When a single layer of NbOI2-type HfOF2 (optimized from a polar starting geometry) is calculated with HSE06 on r2SCAN+rVV10 geometries (remark: not checked against measurements; it has no polar well; another form is lower than the polar one), the calculated band gap is 5.27 eV.
We ran HSE06 on r2SCAN+rVV10 geometries on a rutile TiO2/SiO2 (101) superlattice (alternating 3 and 1 cation layers, stress-free, space group P21/c) (remark: not checked against measurements) and found that its calculated band gap is 3.48 eV.
We ran DD-PBE0 on r2SCAN+rVV10 geometries on perovskite SrHfO3 with 1 Mg_Hf and 1 W_Hf substitutions in 8 formula units (lowest-energy configuration found, relaxed to zero stress, space group P-1) (remark: not checked against measurements) and found that its calculated band gap is 4.09 eV.
We ran HSE06 on r2SCAN+rVV10 geometries on polar Pca2₁ Hf0.5Zr0.5O2 containing Ba on 6.25% of cation sites together with compensating O-site vacancies on 3.12% of O sites (in-plane lattice fixed to the polar phase's (001) plane at -2% biaxial strain, most stable orientation of this phase, one Hf15Zr15Ba2O62 special quasirandom structure) (remark: not checked against measurements) and found that its calculated band gap (counting any defect levels) is 5.38 eV.
When wurtzite GaN with Be on 12.5% of the cation sites and Ti on 12.5% of the cation sites (stress-free, one quasi-random Ga36Be6Ti6N48 cell, uniform polarization reversal through the layered hexagonal structure) is calculated with HSE06 on r2SCAN+rVV10 geometries, the calculated band gap (at the transition state) is 2.44 eV.
We ran HSE06 on r2SCAN+rVV10 geometries on antipolar orthorhombic (Pbca) ZrO2 with uncompensated vacancies on 3.12% of the O sites (clamped to the polar phase's (111) plane at +2% biaxial strain, in its own lowest orientation, Zr32O62 cell) (remark: not checked against measurements) and found that its calculated band gap (counting any defect levels) is 1.90 eV.
We ran r2SCAN+rVV10 on ZrO2:Sr,Nb (3.12 and 6.25 cat%, respectively) in the monoclinic P21/c phase (fully relaxed, single Zr29Nb2SrO64 SQS) (remark: not checked against measurements) and found that its calculated band gap (counting any defect levels) is 3.55 eV.
When Ca-substituted wurtzite ZnO (41.7% cation-site substitution) (zero stress, single Zn28Ca20O48 SQS, homogeneous polarization switching via the nonpolar h-BN-like phase) is calculated with HSE06 on r2SCAN+rVV10 geometries, the calculated band gap (at the transition state) is 3.31 eV.
We ran DD-PBE0 on r2SCAN+rVV10 geometries on perovskite BaTiO3 with 1 Al_Ti and 1 Nb_Ti substitutions in 8 formula units (minimum-energy configuration among those examined, no residual stress, sp. gr. Cm) (remark: not checked against measurements) and found that its calculated band gap is 3.37 eV.
We ran r2SCAN on polar orthorhombic (Pca21) ZrO2 with Sr on 6.25% of the cation sites and W on 6.25% of the cation sites (stress-free, one quasi-random Zr28Sr2W2O64 cell) (remark: not checked against measurements) and found that its calculated band gap (counting any defect levels) is 3.04 eV.
When perovskite SrTiO3 with 4 Ba for Sr and 4 Zr for Ti in 8 formula units (one quasi-random cell, stress-free, space group P1) is calculated with DD-PBE0 on r2SCAN+rVV10 geometries (remark: not checked against measurements), the calculated band gap is 4.38 eV.
When layered hexagonal AlN alloyed with Ca and Sn (8.33% and 8.33% of the cation sublattice, respectively), flat layers imposed (fully relaxed, single Al40Ca4Sn4N48 SQS) is calculated with HSE06 on r2SCAN+rVV10 geometries (remark: this method missed its lab check), the calculated band gap (counting any defect levels) is 3.19 eV.
When a vacuum-separated ZrO2 (001) slab containing 6 cation planes and constructed from the non-centrosymmetric orthorhombic structure (space group Pca2_1) (P ∥ c, 1×2 cell, 1 O²⁻ moved (P− face → P+ face) per 53 Å²) is calculated with HSE06 on r2SCAN+rVV10 geometries (remark: not checked against measurements; it may have no barrier to the lower form; only metastable; the k-mesh can miss a band edge), the calculated band gap (counting any surface states) is 4.95 eV.
We ran HSE06 on r2SCAN+rVV10 geometries on the antipolar Pbca phase of Hf0.5Zr0.5O2 with 3.12% of the cations replaced by Al, another 3.12% by Gd and 1.56% of the O atoms removed for charge compensation (fully relaxed, single Hf15Zr15AlGdO63 SQS) (remark: not checked against measurements; 4f levels left out) and found that its calculated band gap (counting any defect levels) is 5.46 eV.
When Ca/W-codoped HfO2 in the antipolar Pbca phase, 3.12 cation% Ca and 3.12 cation% W (fully relaxed, single Hf30CaWO64 SQS) is calculated with LDA (remark: not checked against measurements), the calculated band gap (counting any defect levels) is 2.48 eV.
We ran LDA on the bilayer with ZrS2 below and PtSSe above, AbC BaC stacking, PtSSe layered S-Pt-Se from the bottom (stacking order: bottom → top, anions: uppercase, in-plane lattices: strained to match) (remark: not checked against measurements) and found that its calculated band gap is 0.39 eV.
When wurtzite AlN doped with O (6.25% of anion sites), charge-compensated by cation vacancies (2.08% of cation sites) ((0001) film at +1% biaxial strain, Al47N45O3 cell, lowest unconstrained path found for polarization reversal in 48 formula units) is calculated with HSE06 on r2SCAN+rVV10 geometries, the calculated band gap (at the transition state) is 4.82 eV.
When Mg-substituted wurtzite ZnS (50% cation-site substitution) (fully relaxed, single Zn24Mg24S48 SQS) is calculated with PBEsol (remark: the same calculation in HSE06 missed its lab check), the calculated band gap (counting any defect levels) is 2.66 eV.
When a stack of α-In2Se3 (fourfold side up), α-In2Se3 (fourfold side down) and α-In2Se3 (fourfold side down) (bottom to top) in AcBbA CaAbC BcCaB stacking (sites labeled bottom to top, uppercase for anions and lowercase for cations) is calculated with rev-vdW-DF2 with spin-orbit coupling (remark: not checked against measurements; rough, as the gap is nearly or fully closed; a negative gap means that bands overlap), the calculated band gap is -0.01 eV.
When polar Pca2₁ Hf0.5Zr0.5O2 containing Y on 12.5% of cation sites together with compensating O-site vacancies on 3.12% of O sites ((001) film, in-plane biaxial strain -2%, a single quasi-random Hf14Zr14Y4O62 configuration, best (lowest) unconstrained path found for reversing P in 32 f.u.) is calculated with HSE06 on r2SCAN+rVV10 geometries, the calculated band gap (at the transition state) is 5.21 eV.
When Cd-substituted wurtzite ZnO (8.33% cation-site substitution) ((0001) film, in-plane biaxial strain +2%, a single quasi-random Zn44Cd4O48 configuration, best (lowest) unconstrained path found for reversing P in 48 f.u.) is calculated with HSE06 on r2SCAN+rVV10 geometries, the calculated band gap (at the transition state) is 2.38 eV.
When wurtzite-type GaN with lithium substituted on 12.5% and titanium on 25% of the cation sites (σ = 0, Ga30Ti12Li6N48 SQS (one configuration), lowest path found for P reversal of 48 f.u., no constraint on the path) is calculated with HSE06 on r2SCAN+rVV10 geometries, the calculated band gap (at the transition state) is 2.57 eV.
We ran PBEsol on Y+P co-substituted Hf0.5Zr0.5O2 with the tetragonal P42/nmc structure (cation-site fractions: 6.25% Y, 6.25% P) (fully relaxed, single Hf14Zr14Y2P2O64 SQS) (remark: not checked against measurements; the tetragonal cell is distorted, and is tetragonal only on average) and found that its calculated band gap (counting any defect levels) is 4.10 eV.
When zinc blende AlN with Sr on 12.5% of the cation sites and Ti on 12.5% of the cation sites (stress-free, one quasi-random Al36Sr6Ti6N48 cell) is calculated with PBEsol (remark: the same calculation in HSE06 missed its lab check), the calculated band gap (counting any defect levels) is 1.36 eV.